Computed values

| formula | space group | case | method | remark | result |
|---|---|---|---|---|---|
| CoSi2 | Fm-3m, No. 225 | F hopping between interstitial positions, at the top of the highest barrier on the 3D diffusion pathway, 1 Si and 1 Co neighboring F | r²SCAN | - | Bader charge on F -0.91 e; F Bader volume 8.8 Å3 |
| hydroxylated monoclinic HfO2(-111) surface (2.3 terminal OH/nm², 2.3 bridging OH/nm²) | - | F atom (bonded to Hf of the surface) of reacted SF4 (split into F3S (on O) and F (on Hf)), surface coverage 0.76 nm⁻² | r2SCAN on r2SCAN+rVV10 geometries | other products may be lower | ground-state q_Bader(F) -0.72 e; q_Bader(F) with the core hole (hole charge included) 0.01 e; adsorbate Bader electron gain in the core-hole state (overstates charge transfer) 0.23 |
| wurtzite GaN | P63mc, No. 186 | pair made of a substitutional Sc impurity at the Ga site and a substitutional F impurity at the N site (Sc(Ga)–F(N)), charge 0, atom: F with 2 Ga at 1.92 to 2.13 Å and 1 Sc at 2.05 Å, part of the defect | r²SCAN | - | F Bader charge q (ground state) -0.85 e |
| V | Im-3m, No. 229 | F hopping between interstitial positions, highest-energy TS for 3D migration, F neighbors: 4 V | r²SCAN | run without spin, though r2SCAN would give the crystal moments | Bader charge on F -0.85 e; F Bader volume 8.2 Å3 |
| Cl/Si(111) (1 ML, one Cl on each top Si) | - | F atom (bonded to Si of the surface; F-surface Si 1.64 Å) of reacted F2 (split into 2 × F (on Si)), surface coverage 0.87 nm⁻² | r2SCAN on r2SCAN+rVV10 geometries | other products may be lower | ground-state q_Bader(F) -0.91 e; q_Bader(F) with the core hole (hole charge included) -0.12 e; adsorbate Bader electron gain in the core-hole state (overstates charge transfer) 0.19 |
| wurtzite ZnO(10-10) fluorinated to 11.9 F/nm² | - | F atom (in F6W; bonded to W, and to 2 Zn of the surface) of reacted WF6 (split into F5W (on O and Zn) and F (on Zn)), surface coverage 0.75 nm⁻² | r2SCAN on r2SCAN+rVV10 geometries | the surface is metastable, as it has a lower form; other products may be lower | ground-state q_Bader(F) -0.76 e; q_Bader(F) with the core hole (hole charge included) -0.05 e; adsorbate Bader electron gain in the core-hole state (overstates charge transfer) 0.22 |
| bare MgO (100) substrate | - | F atom (bonded to Mg of the surface; one of 2 alike) of reacted NF3 (split into FN (on Mg and O) and 2 × F (on Mg)), surface coverage 0.71 nm⁻² | r2SCAN on r2SCAN+rVV10 geometries | other products may be lower; less sure, as electrons probably drifted into a level that the hole pulls down | q_Bader(F) with the core hole (hole charge included) 0.00 e; adsorbate Bader electron gain in the core-hole state (overstates charge transfer) 0.24 |
| clean (-111)-oriented monoclinic ZrO2 surface | - | F atom (bonded to Xe) of intact adsorbed XeF2, surface coverage 0.75 nm⁻² | r2SCAN on r2SCAN+rVV10 geometries | at best metastable, as a reacted form is lower | ground-state q_Bader(F) -0.56 e |
| AlN(0001) surface with three F atoms per four surface Al atoms | - | surface F atom (bonded to H and Al; level with the adsorbate-free surface's top heavy atom) beside intact adsorbed HF, surface coverage 1.00 nm⁻² | r2SCAN on r2SCAN+rVV10 geometries | the slab has an unscreened polarization field; partly dissociated, with a bond stretched by over 18%; a bond of the surface opens | ground-state q_Bader(F) -0.81 e; q_Bader(F) with the core hole (hole charge included) -0.01 e |
| (100)-oriented Si0.5Ge0.5 with a bare surface (tilted dimers, p(2×2) superstructure) | - | F atom (bonded to Si of the surface; one of 2 alike) of reacted SF6 (split into F3S (on Ge), F (on Ge) and 2 × F (on Si)), surface coverage 0.82 nm⁻² | r2SCAN on r2SCAN+rVV10 geometries | one random arrangement of the alloy; other products may be lower | ground-state q_Bader(F) -0.85 e; q_Bader(F) with the core hole (hole charge included) -0.05 e; adsorbate Bader electron gain in the core-hole state (overstates charge transfer) 0.15 |
| Ru(0001)-(2×2) with 0.25 ML of O in hcp sites | - | F atom (in F5W; bonded to W; F-W 1.83 Å; one of 2 alike) of the adsorbed product of the step WF6 → WF5* + F*, surface coverage 0.99 nm⁻² | r2SCAN on r2SCAN+rVV10 geometries | the product may have lower forms | ground-state q_Bader(F) -0.58 e; q_Bader(F) with the core hole (hole charge included) 0.04 e; adsorbate Bader electron gain in the core-hole state (overstates charge transfer) 0.80; initial-state ΔBE(F 1s) range across like atoms (max − min) 0.06 eV |
| wurtzite BeO | P63mc | F on O's site next to F on O's site, charge -2, atom: F with 2 Be at 1.53 to 1.67 Å, part of the defect | r²SCAN | leaves out electrons in basins with no nucleus | F Bader charge q (ground state) -0.93 e |
| fluorinated bixbyite In2O3(111), with 3.4 bridging F per nm² | - | F atom (in F5Mo; bonded to Mo, and to In of the surface; F-Mo 1.95 Å, F-surface In 2.23 Å) of reacted MoF6 (split into F5MoO (with O from the slab, on In) and F (on In)), coverage 0.56 per nm² | r2SCAN on r2SCAN+rVV10 geometries | other products may be lower | ground-state q_Bader(F) -0.68 e; q_Bader(F) with the core hole (hole charge included) 0.00 e; adsorbate Bader electron gain in the core-hole state (overstates charge transfer) 0.23 |
| bare Al(111) | - | F atom (in F5W; bonded to W; F-W 1.88 Å) of the adsorbed product of the step WF6 → WF5* + F*, coverage 0.91 per nm² | r2SCAN on r2SCAN+rVV10 geometries | the product may have lower forms | ground-state q_Bader(F) -0.63 e; q_Bader(F) with the core hole (hole charge included) 0.00 e; adsorbate Bader electron gain in the core-hole state (overstates charge transfer) 0.82 |